DFT results

formula  space group  system  functional  remark  result
Hf3ZrSe5Te3  Pm  -  PET-MAD-S 1.6+D3(BJ) (machine-learned potential)  -  formation enthalpy -1.35 eV per atom
orthorhombic SnGe$_{4}$Si  Imm2  +1% biaxial strain in the (001) plane  PBE  doubtful  strain energy per atom 1.595 meV atom⁻¹
ZrSSe  -  sheet  PBE  doubtful  electron affinity (EA) 5.10 eV
hexagonal Ga$_{3}$Ti$_{2}$Hf$_{3}$  P6$_{3}$/mcm  -1.6% biaxial strain in the (0001) plane  PET-OMat-S (machine-learned potential)  -  volume 17.9 Å³/atom
24R-SiC  R3m  +2.4% uniaxial strain along [1-100], other dimensions held  PBE  -  avg. NN distance r$_{NN}$ 1.904 angstrom; shortest bond length from Si to its first coordination sphere 1.902 angstrom; longest Si–X distance (X = first-shell neighbor) 1.927 angstrom
triclinic ZrCaC$_{4}$  P$\bar{1}$  +3.6% biaxial strain in the (001) plane  r2SCAN  -  volume 13.5 Å³/atom
SrMg2CaH8  P-3m1  on the lattice of SrMg2FeH8  HSE03  -  computed minimum direct band gap 1.630 eV
hexagonal Ge$_{3}$Si$_{3}$N$_{8}$  P$\bar{6}$  -1% biaxial strain in the (0001) plane  PET-OMAD-S (machine-learned potential)  -  volume 11.2 Å³/atom